CoGeS (space group P21/c), holes
functional: r²SCAN + SOC
remark: The undoped crystal's own electrons and holes change the coefficient by 10 μV/K or more up to 10¹⁸ per cm³ at 300 K, up to 10²⁰ at 600 K and up to 10²⁰ at 900 K, and the second set's often at heavier doping and lower temperature too. Those values hang on the gap, and on giving electrons and holes the same relaxation time. r2SCAN usually makes a gap too narrow. HSE06 gives these bands a gap of 0.39 eV
maximum PF/τ at room temperature: 13 ×10¹⁰ W/(m K² s)
maximum PF/τ at 600 K: 35 ×10¹⁰ W/(m K² s)
maximum PF/τ at 900 K: 49 ×10¹⁰ W/(m K² s)

HgCd2S3 (space group Cmc21)
functional: r2SCAN
remark: signs depend on the cell's orientation
second-order non-linear optical coefficient d33: -26.7 pm/V
second-order non-linear optical coefficient d32: 14.7 pm/V
second-order non-linear optical coefficient d31: 13.9 pm/V